WTi₂ (I4/mmm), ε_biax = -0.75% in the (001) plane / PBEsol / cell volume per atom: 15.9 Å³ per atom